First-principles data

Compound, System, Method, Remark, Quadrupole coupling C_Q of ⁶⁷Zn [MHz]
amorphous InGaZnO4 with a low mass density of 4.75 g cm⁻³, "Zn atom (bonded to 4 O; 2.88 Å from the defect) at interstitial H (charge -1; as H on metal; nearest metals In at 1.9 Å, In at 2.1 Å, In at 2.8 Å, In at 2.8 Å and Zn at 2.9 Å)", LAK on r2SCAN geometries, such values missed their lab check; a learned potential made the glass; the structure isn't a minimum in HSE06; usually not the lowest form at this charge, 29.6